| Compound | Symmetry | Case | Theory | Result |
|---|---|---|---|---|
| Th4CN3 | Pm-3m | (1 0 0) face | PBE | surface energy 1.07 J/m2 |
| Co5Ir3P4 | P-42m | - | PBE | magnetic moment 0.00 μB/atom |
| Li3MgTaO5 | P-1 | - | G₀W₀@r²SCAN | least direct gap by G0W0 from r2SCAN 6.98 eV; excess of the least direct gap over the band gap by G0W0 from r2SCAN 0.10 eV |
| Rb2SbF5 | Cmcm | - | r2SCAN | volume 18.6 Å³/atom |
| CsAcTe2 | Fm-3m | - | r²SCAN+rVV10 | volume 36.9 Å³/atom |
| KZr3Se4 | P-6m2 | - | r2SCAN | volume 22.4 Å³/atom |
| AgCrO4 | Cmcm | - | r²SCAN+U | density 4.38 g/cm³; energy above competing phases 41 meV/atom |
| BAs:Be (N_Be = 10^19.2 cm⁻³, T_growth = 900 °C, anion share = 0.5) | - | - | HSE (25% exact exchange, 33% in cubic BN) | acceptor level 0.0488 eV |